## FeCl$_{2}$ [R$\bar{3}$m], sheet, 1 layer
LDA (VWN) results
density of states within about 0.2 eV of the Fermi level: 0.828 states/eV per atom
spin polarisation near the Fermi level: -100 %
largest spin moment on one atom: 3.492 μB

## ScSbSeTe2 [R3m]
HSE03 results
theoretical band gap: 1.25 eV

## WGeSi [I4mm], neutral H interstitial, 27-atom cell, from the pure elements
DFT (PBEsol) results
formation energy: 1.13 eV

## Sn$_{3}$Si$_{5}$ [P$\bar{4}$3m]
PET-MAD-S 1.6 (machine-learned potential) results
longitudinal speed of sound in a polycrystal: 5.277 km/s
transverse speed of sound in a polycrystal: 2.992 km/s
elastic Debye temperature: 337.2 K